{"formula": "TiN(111) covered by a full O layer sitting where the next N layer would be, one-third H-terminated, with the O-MoOF₃* formed by O-H* + MoOF₄ → O-MoOF₃* + HF", "case": "reaction MoOF3* + H2 → MoHF3(OH)*, 0.93 nm² supercell", "xc": "r2SCAN+rVV10", "q_Bader of the reacting Mo atom at the transition state [e]": 2.61, "q_Bader of the reacting O atom at the transition state [e]": -1.00}
{"formula": "amorphous HfO2 with 6.7 OH per nm²", "case": "inhibitor layer of butylsilane (bound by SiH3(nBu) + H* → SiC4H11* + H2), 1.19 nm² cell", "xc": "optB88-vdW//r2SCAN+rVV10", "remark": "r2SCAN+rVV10 missed its lab check on layers' densities and losses; one patch of a glass that a learned potential made; this layer may not form", "saturation coverage, until sites run out or further molecules gain over 0.6 eV less than the first [molecules per nm²]": 4.2}
{"formula": "disordered RuO2 layer on Ru(0001), with 3.8 OH per nm² (a model of ruthenium's native oxide)", "case": "H2 adsorbed on a full inhibitor layer of acetic acid (bound by AcOH + OH* → C2H3O2* + H2O; 3.8 per nm²), 1.57 nm² cell", "xc": "RPBE//r2SCAN+rVV10", "remark": "r2SCAN+rVV10 missed its lab check on layers' densities and losses; its electronic state is in doubt; one patch of a glass that a learned potential made", "non-dissociative adsorption energy (negative if bound) [eV]": 0.28}
{"formula": "bare tungsten(110)", "case": "dimethylbis(methylcyclopentadienyl)hafnium adsorbed on a full inhibitor layer of butanethiol (bound by BuSH → C4H9S* + ½ H2; 6.1 per nm²), 1.48 nm² supercell", "xc": "optB88-vdW//r2SCAN+rVV10", "remark": "not checked against measurements", "non-dissociative adsorption energy (negative if bound) [eV]": -0.68}
{"formula": "wurtzite CoO(0001) with 5.7 bridging OH per nm² (a model of cobalt's native oxide)", "case": "reaction [C4H10O3P]* + Ru(tmm)(CO)3 → [C4H10O3P]Ru(tmm)(CO)2* + CO (Ru(tmm)(CO)3 = tricarbonyl(trimethylenemethane)ruthenium) at a full inhibitor layer of butylphosphonic acid (bound by BuPO3H2 → PC4H10O3* + H*; 2.8 per nm²), 1.40 nm² cell, gas at 10 Pa", "xc": "transition-state theory on r2SCAN+rVV10", "remark": "not checked against measurements; an unconfirmed saddle; with estimated vibrations", "Arrhenius parameter Ea for the rate constant from the adsorbed state at 250 °C [eV]": 1.84, "log10 of the forward prefactor in s⁻¹ at 250 °C, with the adsorbed state as the initial state": 13.0, "log k (base 10, k in s⁻¹) for the surface reaction from the adsorbed state at 250 °C": -4.7, "log10(k_rev/s⁻¹) at 250 °C": 9.0, "base-10 logarithm of the reactive sticking coefficient, 250 °C": -17.3}
{"formula": "hydroxylated α-cristobalite SiO₂(101) (4.9 single silanols/nm²)", "case": "HfCl4 adsorbed on a full inhibitor layer of (dimethylamino)trimethylsilane (bound by SiMe3(NMe2) + H* → SiC3H9* + C2H7N; 2.5 per nm²), surface cell area 1.63 nm², p = 10 Pa", "xc": "transition-state theory on HSE06-D3(BJ)//r2SCAN+rVV10", "remark": "not checked against measurements; with estimated vibrations", "log10(θ) at adsorption-desorption equilibrium for the intact molecule, 250 °C, reactions ignored": -8.7}
{"formula": "amorphous Al₂O₃ at an OH density of 7.2 per nm² with adsorbed Ru(chd)(CO)₂*, formed by loss of CO from Ru(chd)(CO)₃", "case": "reaction Ru(chd)(CO)2* + H2 → RuH(CO)2(chd·H)* (and then RuC8H10O2 leaves to the gas), 1.11 nm² supercell", "xc": "r2SCAN+rVV10", "remark": "one patch of a glass that a learned potential made; the path runs on past a lower product; the slab has a lower form", "r(H–C) for the bond formed, product structure [angstrom]": 1.19, "r(Ru–H) for the bond formed, product structure [angstrom]": 1.59}
{"formula": "pristine TiC(100)", "case": "bis(ethylcyclopentadienyl)ruthenium adsorbed, 1.21 nm² supercell", "xc": "optB88-vdW//r2SCAN+rVV10", "remark": "not checked against measurements", "non-dissociative adsorption energy (negative if bound) [eV]": -1.05}
{"formula": "β-Si3N4(0001) with 6.0 OH and 6.0 NH per nm², carrying the product of Mo(cht)(CO)3 → Mo(cht)(CO)2* + CO", "case": "reaction Mo(cht)(CO)2* + H2 → Mo(cht)(CO)(H2)* + CO, 1.50 nm² cell", "xc": "r2SCAN+rVV10", "remark": "the precursor's own reaction is doubtful; the slab has a lower form", "r(Mo–H) for the bond formed, product structure [angstrom]": 1.85}
{"formula": "pristine Si–Co–Si trilayer-terminated CoSi₂(111)", "case": "tetrakis(dimethylamido)hafnium adsorbed on a full inhibitor layer of aniline (bound by aniline → C6H6N* + H*; 3.6 per nm²), less one molecule per cell,, surface cell area 1.10 nm², p = 10 Pa", "xc": "transition-state theory on optB88-vdW//r2SCAN+rVV10", "remark": "not checked against measurements; with estimated vibrations", "log10(θ) at adsorption-desorption equilibrium for the intact molecule, 250 °C, reactions ignored": -4.4}
{"formula": "half-monolayer Cl adsorbed in the fourfold hollows of Cu(100) (c(2×2) overlayer)", "case": "reaction Ru(tmm)(CO)3 → Ru(tmm)(CO)2* + CO* (and then CO leaves to the gas; Ru(tmm)(CO)3 = tricarbonyl(trimethylenemethane)ruthenium), 1.01 nm² supercell", "xc": "rev-vdW-DF2//r2SCAN+rVV10", "remark": "r2SCAN+rVV10 missed its lab check on barriers; a higher saddle may lie on the way", "transition-state energy relative to the adsorbed state [eV]": 2.00, "transition-state energy relative to the separated reactants [eV]": 1.62}
{"formula": "(110)-oriented silicon terminated with one hydrogen per topmost surface atom", "case": "reaction GeCl4 → GeCl3* + Cl* (opening one of the surface's Si-Si bonds), surface cell area 1.25 nm², p = 10 Pa", "xc": "transition-state theory on r2SCAN+rVV10", "remark": "this method missed its lab check on sticking probabilities; a lower path may exist; a structure isn't fully relaxed; with estimated vibrations", "log10 of the forward prefactor in s⁻¹ at 250 °C, with the adsorbed state as the initial state": 12.1, "log k (base 10, k in s⁻¹) for the surface reaction from the adsorbed state at 250 °C": -17.0}
{"formula": "amorphous Ta₂O₅ with 4.7×10¹⁴ OH/cm²", "case": "reaction O-H* + Ru(cymene)(chd) → O-Ru(chd)(cymene·H)* (Ru(cymene)(chd) = (1,3-cyclohexadiene)(p-cymene)ruthenium), 1.27 nm² supercell", "xc": "ωB97M-V//r2SCAN+rVV10", "remark": "not checked against measurements; one patch of a glass that a learned potential made; the slab has a lower form", "ΔE_rxn (separated reactants → adsorbed products) [eV]": -0.41}
{"formula": "bare Ir(111)", "case": "reaction RuCp2 → C10H9Ru* + H* (by C-H scission; RuCp2 = bis(cyclopentadienyl)ruthenium), 1.02 nm² cell", "xc": "rev-vdW-DF2//r2SCAN+rVV10", "remark": "not checked against measurements", "annealed-surface reaction energy, separated reactants to adsorbed products [eV]": -1.89}
{"formula": "amorphous MoO3 with 4.1 OH per nm² (a model of molybdenum's native oxide), carrying the product of Mo(MeCp)(CO)2(NO) → Mo(MeCp)(CO)(NO)* + CO", "case": "reaction Mo(MeCp)(CO)(NO)* + H2 → MoH(MeCp)(CO)(NO)* + H* (with that H on an atom that held the fragment, with further changes of bonds), 1.46 nm² cell, gas at 10 Pa", "xc": "transition-state theory on rev-vdW-DF2//r2SCAN+rVV10", "remark": "not checked against measurements; a spin crossing wasn't calculated; one patch of a glass that a learned potential made; other bonds change too; the precursor's own reaction is doubtful", "log10(k_rev/s⁻¹) at 250 °C": 3.6}
{"formula": "(3 OH + 1 H₂O) per 4 top Ga atoms on GaN(0001)", "case": "MoCl5 adsorbed, 1.05 nm² supercell", "xc": "transition-state theory on rev-vdW-DF2//r2SCAN+rVV10", "remark": "not checked against measurements; a lower, reacted state exists; includes a surface proton's move; the polar slab has an unscreened field; the slab has a lower form", "kB T² d ln k_des/dT for molecular desorption at 250 °C [eV]": 1.66, "decadic logarithm of the molecular desorption rate constant in s⁻¹ at 150 °C": 0.0, "decadic logarithm of the molecular desorption rate constant in s⁻¹ at 250 °C": 3.8, "decadic logarithm of the molecular desorption rate constant in s⁻¹ at 350 °C": 6.4, "decadic logarithm of the molecular desorption rate constant in s⁻¹ at 450 °C": 8.2}
{"formula": "Mo(110), with half a layer of O in threefold hollows (2×1)", "case": "reaction [C4H9S]* + MoCl5 → Cl* + [C4H9S]MoCl4* at a full inhibitor layer of butanethiol (bound by BuSH → C4H9S* + ½ H2; 5.0 per nm²), less one molecule per cell,, 1.82 nm² cell, gas at 10 Pa", "xc": "transition-state theory on r2SCAN+rVV10", "remark": "not checked against measurements; each molecule is taken to wait as the bound ion; from a constrained structure, not a true saddle; the adsorbed precursor is ionized, so this holds only at about one per cell; the reference layer relaxed to a lower form; the top may be a constrained point on the way into the layer; with estimated vibrations", "log10 of the forward prefactor in s⁻¹ at 400 °C, with the adsorbed state as the initial state": 12.3, "log k (base 10, k in s⁻¹) for the surface reaction from the adsorbed state at 400 °C": 10.1}
{"formula": "hexagonal La₂O₃(0001) surface with a hydroxyl density of 10.0 OH/nm²", "case": "MoOCl4 adsorbed, 1.20 nm² supercell", "xc": "rev-vdW-DF2//r2SCAN+rVV10", "remark": "not checked against measurements; includes a surface proton's move; the adsorbed molecule has a nearly broken bond; the slab has a lower form; the surface has many forms, and lower ones may exist", "non-dissociative adsorption energy (negative if bound) [eV]": -3.00}
{"formula": "bare Ru(0001)", "case": "reaction [C6H6N]* + CCTBA → [C6H6N]Co2(CO)5(C6H10)* + CO (CCTBA = dicobalt hexacarbonyl tert-butylacetylene) at a full inhibitor layer of aniline (bound by aniline → C6H6N* + ½ H2; 1.9 per nm²), 1.57 nm² cell, gas at 10 Pa", "xc": "transition-state theory on r2SCAN+rVV10", "remark": "not checked against measurements; a spectator ligand has slipped on or left its metal; the product can fall back, so it assumes a further step that takes 1 s; with estimated vibrations", "log10 of net reaction events per site per second at 150 °C, disregarding competing reactions": 1.9, "log10 of net reaction events per site per second at 250 °C, disregarding competing reactions": -2.0, "log10 of net reaction events per site per second at 350 °C, disregarding competing reactions": -4.7}
{"formula": "bare TaN(100) (cubic, distorted)", "case": "reaction [C2H3O2]* + Ta(NMe2)5 → NMe2* + [C2H3O2]Ta(NMe2)4* (Ta(NMe2)5 = pentakis(dimethylamido)tantalum) at a full inhibitor layer of acetic acid (bound by AcOH → C2H3O2* + ½ H2; 5.2 per nm²), less one molecule per cell,, 1.54 nm² supercell", "xc": "r2SCAN+rVV10", "remark": "not checked against measurements; from a constrained structure, not a true saddle; the ideal slab's distortion is peculiar to this cell", "transition-state energy relative to the separated reactants [eV]": 1.82, "transition-state energy relative to the adsorbed state [eV]": 3.03}
{"formula": "clean NiSi(010) (Pnma setting, b the shortest axis)", "case": "reaction MoO2Cl2 → MoO2Cl* + Cl* at a full inhibitor layer of butanethiol (bound by BuSH → C4H9S* + H*; 4.4 per nm²), less one molecule per cell,, 1.13 nm² supercell", "xc": "r2SCAN+rVV10", "remark": "not checked against measurements; the reference layer relaxed to a lower form; the slab has a lower form", "ΔE_rxn (separated reactants → adsorbed products) [eV]": -2.74}
{"formula": "hydroxylated monoclinic ZrO2(-111), with 4.5 bridging OH per nm², carrying the product of Ru(C6H6)(chd) → Ru(C6H6)* + chd", "case": "H2 adsorbed, 1.33 nm² supercell", "xc": "r2SCAN+rVV10", "change in the surface-normal dipole moment per cell on adsorption, positive if its positive end is on the vacuum side [e Å]": 0.04, "vibrational zero-point term in the adsorption energy [eV]": 0.10, "harmonic adsorption entropy at 250 °C and 1 bar [J/(mol K)]": -96}
{"formula": "bare C54-TiSi2(001)", "case": "reaction Ru(acac)3 → C15H20O6Ru* + H* (by C-H scission; Ru(acac)3 = tris(acetylacetonato)ruthenium), 1.57 nm² cell, gas at 10 Pa", "xc": "transition-state theory on rev-vdW-DF2//r2SCAN+rVV10", "remark": "this method missed its lab check on sticking probabilities; crowded by its periodic images; other bonds change too; the slab has a lower form", "log10(k_rev/s⁻¹) at 250 °C": 12.2, "base-10 logarithm of the reactive sticking coefficient, 250 °C": 0.0}
{"formula": "amorphous Si₂N₂O (1.7 NH₂/nm², 3.4 OH/nm², 3.4 NH/nm²)", "case": "reaction N-H* + Ru(EtCp)2 → N-Ru(EtCp)* + EtCpH (Ru(EtCp)2 = bis(ethylcyclopentadienyl)ruthenium) at a full inhibitor layer of (dimethylamino)trimethylsilane (bound by SiMe3(NMe2) + H* → SiC3H9* + C2H7N; 2.5 per nm²), less one molecule per cell,, surface cell area 1.18 nm², p = 10 Pa", "xc": "transition-state theory on optB88-vdW//r2SCAN+rVV10", "remark": "not checked against measurements; its edge-sharing tetrahedra may be unusually reactive; one patch of a glass that a learned potential made; the slab has a lower form; with estimated vibrations", "log k (base 10, k in s⁻¹) for the surface reaction from the adsorbed state at 250 °C": -12.0}